When O13 P4 W1 [P-1, triclinic] is calculated with r²SCAN+rVV10, the enthalpy of formation is -2.2 eV/atom.